DFT results

monoclinic ZrO2 (P21/c), Cl on O's site next to Hf on Zr's site, charge 0, spin 1/2, on the O site with 3 Zr at a mean 2.09 Å, about C1 symmetry, nucleus: Zr with 7 O at 2.06 to 2.30 Å, 3.3 Å from the atom with the most spin
functional: DD-PBE0 on HSE06 geometries
remark: not checked against measurements
⁹¹Zr quadrupole coupling constant CQ: -20.7 MHz